Simulation summary

crystal & system & functional & remark & a-axis Born effective charge averaged over the Mo atoms [e] & mean Mo BEC along b [e] & average c-axis Born charge of molybdenum [e] & a-axis Born effective charge averaged over the O atoms [e] & mean O BEC along b [e] & average c-axis Born charge of oxygen [e] \\
\hline
rutile-type TiO₂ with 2 La and 1 Mo substituted on the Ti sublattice per 8-formula-unit cell & space group P1, lowest-energy configuration sampled, fully relaxed at zero pressure, a ≤ b in the parent rutile frame & PBEsol on r2SCAN+rVV10 geometries & not checked against measurements; the rutile cell is partly reconstructed & 6.30 & 6.52 & 7.20 & -2.48 & -2.43 & -2.62 \\